Compound & Space group & Theory & Lattice parameter a [Å] & b [Å] & Cell parameter along the c axis [Å] \\
\hline
Ba$_{4}$Ga$_{3}$Ge & Pmm2 & r²SCAN & 4.427 & 4.985 & 12.68 \\